Calculated properties

PET-MAD-S 1.6 (machine-learned potential) gives NaBa2TlI6 [#146] (remark: without LO-TO splitting) a top optical phonon of 126 cm-1.